formula & theory & remark & result \\
\hline
Zr deposited on GaN(000-1) & r2SCAN with HSE06 band edges & this method failed its lab check & n-SBH 0.16 eV; p-SBH 2.99 eV \\
film of Al$_{0.6}$Be$_{0.4}$O$_{1.3}$ on 4H-SiC & r2SCAN with hybrid band edges & a learned potential made the glass; this method failed a lab check: barrier for electrons & conduction band offset (CBO, Al$_{0.6}$Be$_{0.4}$O$_{1.3}$ minus 4H-SiC) 1.358 eV \\
Ni$_3$Sb deposited on SiGe(110) & r2SCAN with HSE06 band edges & this method failed its lab check & n-SBH 0.73 eV; p-SBH 0.30 eV \\
Sr deposited on BeTe(001) & r2SCAN with HSE06 band edges & this method failed a lab check: a barrier's change between two contacts on one III–V crystal; this method failed a lab check: a barrier's change between two nitrides or other such compounds on Si or Ge & n-SBH 0.95 eV; p-SBH 1.46 eV \\